Calculated properties

CuBSSe (Cc)
functional: PBEsol
formation energy: -0.27 eV/atom